trigonal HfTeS (P3̄m1, trigonal) was studied in r2SCAN, where its net spin moment equals 0.00 μ_B/atom.
hexagonal RaSiO₃ (P6₃/mmc, hexagonal) was studied in r2SCAN, where its net spin moment equals 0.00 μ_B/atom.
Within r2SCAN, orthorhombic lithium antimonate (LiSbO₃) (Pnna, orthorhombic) is found to have a net spin moment of 0.00 μ_B/atom.
full-Heusler Ru₂TiGe was studied in r2SCAN+rVV10, where its net spin moment equals 0.00 μ_B/atom.
orthorhombic Zn₄Sb₂Te₃ (P2₁2₁2, orthorhombic) was studied in r2SCAN+rVV10, where its net spin moment equals 0.00 μ_B/atom.
Within r2SCAN+rVV10, trigonal Mg₁₉BeSe₂₀ (P3m1, trigonal) is found to have a net spin moment of 0.00 μ_B/atom.
Within r2SCAN, hexagonal Zn₅Ga (P6̄m2, hexagonal) is found to have a net spin moment of 0.00 μ_B/atom.
HfTaTe (P4/nmm) was studied in r2SCAN+rVV10, where its net spin moment equals 0.00 μ_B/atom.
Within r2SCAN+rVV10, TiPoTe (P3m1) is found to have a net spin moment of 0.00 μ_B/atom.
tetragonal CsK₈Br (I4/mmm, tetragonal) was studied in optB86b-vdW, where its net spin moment equals 0.00 μ_B/atom.
rhombohedral platinum(IV) sulfide (PtS₂) (R3̄m, rhombohedral) was studied in r2SCAN+rVV10, where its net spin moment equals 0.00 μ_B/atom.
Within HSEsol, tetragonal MgAs₄ (P4₁2₁2, tetragonal) is found to have a net spin moment of 0.00 μ_B/atom.
rhombohedral CaSn₃S₄ (R3̄m, rhombohedral) was studied in r2SCAN, where its net spin moment equals 0.00 μ_B/atom.
trigonal NaBaInTe₂ (P3m1, trigonal) was studied in r2SCAN+rVV10, where its net spin moment equals 0.00 μ_B/atom.
Within HSE06, Cd3O2S (Cc) is found to have a net spin moment of 0.00 μ_B/atom.
Y4Cr2NbSbO14 (C2) was studied in r2SCAN+U (remark: the magnetic order is undecided), where its net spin moment equals 0.27 μ_B/atom.